Computed values

According to r2SCAN, RbSrCd$_{4}$ in Imm2, orthorhombic has a ΔH$_{f}$ of -0.18 eV/atom.
At the r²SCANh level, Na$_{2}$TiTeO$_{6}$ in R-3, rhombohedral shows a ΔH$_{f}$ of -2.11 eV/atom.
At the r2SCAN level, Mn$_{3}$Zn$_{3}$GeAs$_{2}$ in Amm2, orthorhombic shows a ΔH$_{f}$ of -0.05 eV/atom.
At the r²SCAN+U level, RbKCoO$_{3}$ in Aem2, orthorhombic shows a ΔH$_{f}$ of -1.38 eV/atom.
At the r²SCAN+U level, Sr2FeNbO6 in Cmmm shows a ΔH$_{f}$ of -2.92 eV/atom.
At the r²SCAN+U level, Li$_{6}$CoOF$_{6}$ in I4/mmm, tetragonal shows a ΔH$_{f}$ of -2.88 eV/atom.
At the r²SCAN+U level, NiBO$_{3}$ in R-3, rhombohedral shows a ΔH$_{f}$ of -1.77 eV/atom.
According to r2SCAN, Li$_{2}$Zn$_{2}$W$_{3}$O$_{12}$ in P1, triclinic has a ΔH$_{f}$ of -2.15 eV/atom.